First-principles data

At the HSE06 level, ordered Li3Ba2Ta0.5Nb0.5N4 (#5) shows a mean separation ⟨d⟩ between tantalum and its 4 closest neighbors of 1.948 Å and a mean separation ⟨d⟩ between niobium and its 4 closest neighbors of 1.943 Å.